- low-density amorphous InGaZnO4 (5.53 g/cm³), Zn atom (bonded to 3 O and 1 H; to 4 O without the defect; 1.78 Å from the defect) at an O vacancy holding one H (charge +1; as H on metal; the missing O was bonded to 1 Ga and 3 Zn; nearest metals Ga at 1.9 Å, Zn at 2.1 Å, Zn at 2.7 Å, Zn at 3.3 Å and Zn at 3.4 Å): r2SCAN meta-GGA (remark: not checked against measurements; a learned potential made the glass; without the cell's charged background, about 0.2 eV higher per unit of positive charge; with the core hole its sign may differ) initial-state zinc 1s core-electron binding energy minus its mean value in the film without defects 0.94 eV, defect-induced initial-state shift in the Zn 1s binding energy of the same atom 0.49 eV